hexafluorobutadiene adsorbed on dried amorphous SiO2, with strained, exposed Si and 1.4 free OH per nm², coverage 0.69 per nm², intact
functional: r2SCAN+rVV10
remark: one small patch, and a learned potential made the glass; the surface is metastable, as it has a lower form; at best metastable, as a reacted form is lower in r2SCAN+rVV10
shortest hydrogen bond (O-H···F, from the surface's H to the acceptor): 1.95 Å

Sn(NMe2)4 adsorbed on TiN(111), with a full layer of NH in the places of the next N, coverage 1.08 per nm², intact
functional: r2SCAN+rVV10
remark: an idealized termination
shortest hydrogen bond (N-H···N, from the surface's H to the acceptor): 2.26 Å
largest change in C-H bond length on adsorption: 0.012 Å
largest change in Sn-N bond length on adsorption: 0.011 Å

NH$_3$ adsorbed on hydroxylated α-Al$_2$O$_3$(0001) with 15.3 × 10¹⁴ bridging OH per cm², coverage 0.73 per nm², intact
functional: r2SCAN+rVV10
shortest hydrogen bond (O-H···N, from the surface's H to the acceptor): 1.80 Å
largest change in N-H bond length on adsorption: 0.003 Å

SiMe3(OMe) adsorbed on β-Si3N4(0001) with 6.0 F and 6.0 NH per nm², coverage 0.67 per nm², intact
functional: r2SCAN+rVV10
shortest hydrogen bond (N-H···O, from the surface's H to the acceptor): 1.96 Å
largest change in Si-O bond length on adsorption: 0.012 Å